first transition state in the aqueous cleavage of the Si-O bond of Si(OH)3-OSi(CH3)3 (a cluster model of a silylated oxide or low-k film) by H3PO4, 3 further explicit waters, etchant at 1 mol/L, associative path; at this point: Si-O forms by B3LYP-D4/C-PCM => Si–O_LG distance (LG: leaving group) 1.621 angstrom, absolute value of the imaginary frequency 122 cm-1, d(Si–O) of the forming bond 2.210 angstrom, ∠(forming bond, bond to LG) 85 deg
Ru(CH2CHCHCH2)(CO)3* → Ru(CO)3* + CH2CHCHCH2* on Ru(0001) with 1.9 CH2CHCHCH2/nm² preadsorbed, surface cell area 1.59 nm² by r2SCAN+rVV10//rev-vdW-DF2 (remark: the same calculation in rev-vdW-DF2 missed its lab check on clean surfaces' barriers; a ligand is bound by another atom than usual) => intrinsic activation energy of the surface step, from the adsorbed reactant 1.02 eV
tetragonal strontium titanium trioxide (I4/mcm), iridium substitutional on titanium (Ir_{Ti}), charge +2, spin 3/2, about C1 symmetry, nucleus: O with 1 Ir at 1.92 Å, 1 Ti at 2.06 Å and 2 Sr at 2.69 to 2.72 Å, 1.92 Å from the atom with the most spin by r2SCAN on HSE06 geometries (remark: some of the distortion may be the host's own) => eQV_zz/h at the ¹⁷O nucleus -4.99 MHz, Voronoi spin population of the atom 0.188 electrons
CH3CH(CH3)OH(ads) → CH3CH(CH2)OH(ads) + H(ads) on Rh(111) with 1.3 nm⁻² of preadsorbed hexafluoroacetylacetonate, 1.57 nm² cell, hfac: hexafluoroacetylacetonate by harmonic transition-state theory on RPBE//rev-vdW-DF2 (remark: any barrier to entering the layer is left out; may be too fast, as any rise to the separated fragments isn't counted) => log10(reaction probability per collision from the gas) at 300 °C, site blocking by the layer ignored -9.6
4H-carborundum (P63mc), defect pair of an oxygen substitutional on carbon and interstitial hydrogen (O_{C}–H_{i}), at the k site of the C sublattice, magnetization 1 μB (charge state 0) and 0 μB (charge state -1), metastable geometry in charge state 0 by DFT-HSE06 => mass-weighted structural difference ΔQ = (Σ mi ΔR_i²)^½ between charge states 0 and -1 4.38 amu^½ Å, maximum ionic displacement between the 0 and -1 charge states 0.67 angstrom
RuCl2(CO)3* + Al* → RuCl(CO)3* + AlCl* on the Al/Ru-terminated RuAl(110) surface by optB88-vdW//rev-vdW-DF2 (remark: the same calculation in rev-vdW-DF2 missed its lab check) => activation barrier from reactants adsorbed at infinite separation 0.38 eV
reaction Ni(CH2CHCH2)(Cp)* → Ni(CH2CHCH2)* + (Cp)* on Ni/Si-terminated NiSi(111) precovered with 2.6 N(CH3)2 per nm², surface cell area 1.16 nm² by RPBE//rev-vdW-DF2 (remark: the barrier may be too high, as the path starts above the reactants' lowest state; the layer rearranges into a higher form than its reference, and a lower one may exist; the clean surface was searched harder than the layer; it binds differently on the clean surface; the clean surface's value is doubtful) => coverage-induced shift of the transition-state energy from its clean-surface value, both relative to the gas phase 1.92 eV
c-boron nitride, defect pair of a magnesium substitutional on boron and interstitial hydrogen (Mg_{B}–H_{i}), charge +1, spin 1/2, about Cs symmetry, nucleus: Mg with 4 N at 1.83 to 1.86 Å, part of the defect, 1.86 Å from the atom with the most spin by PBEsol on HSE06 geometries (remark: probably depends on the cell's size) => ²⁵Mg quadrupolar coupling constant CQ -10.3 MHz, Voronoi spin population of the atom 0.017 electrons
amorphous InGaZnO_x (In/Ga/Zn molar ratio 2/3/1), In atom (neighbours O at 2.02, 2.04, 2.07, 2.18 and 2.40 Å; nearest metal Ga at 2.90 Å; 2.54 Å from the defect) at an O vacancy (charge +2; the missing O was bonded to 1 In and 2 Ga; nearest metals Ga at 2.4 Å, In at 2.5 Å, Ga at 3.4 Å, In at 3.4 Å and Ga at 3.4 Å) by LAK on r2SCAN geometries (remark: such values missed their lab check, which had only other elements; a learned potential made the glass; includes a lasting rearrangement of the glass) => C_Q(¹¹⁵In) 303 MHz, electric-field-gradient (EFG) asymmetry η 0.52
cyclo[C(CH3)(SiCl3)CHCHCHCH] adsorbed on Sc/Si-terminated ScSi(010) (axes c < a < b) by optB88-vdW//rev-vdW-DF2 (remark: the same calculation in rev-vdW-DF2 missed its lab check; some starts fell apart, so it may be short-lived) => adsorption energy, with more negative values meaning stronger binding -1.62 eV, formation energy relative to CH4(g), SiH4(g), HCl(g) and H2(g) 2.28 eV
single Cl atom on RhAl(110) (Al/Rh termination) with 7.9 preadsorbed CH per nm², surface cell area 1.01 nm² by rev-vdW-DF2 (remark: the surface itself rearranges; the search may have missed a lower arrangement of the layer) => minimum adsorbate–surface Cl–Al distance 2.17 angstrom
gas-phase ligand exchange Ru(MeCp)2 + AlCl3 → Ru(MeCp)Cl + Al(MeCp)Cl2 by ωB97M-V//ωB97X-D3(BJ) => κ_Eck at 100 °C for the highest-lying TS 1, κ_Eck at 200 °C for the highest-lying TS 1, κ_Eck at 300 °C for the highest-lying TS 1, κ_Eck at 400 °C for the highest-lying TS 1